First-principles data

GaN (10$\bar{1}$0) surface, 11.0 Å film by WC → ionization potential 5.91 eV; vs experimental value: GaN (P63mc): ionisation energy = 7.5 eV (p-type; sum of electron affinity and band gap)
VNbCN in P3m1 by GGA-PBE → mean density of states in a window of roughly ±0.4 eV centred on E$_{F}$ 0.507 states/eV per atom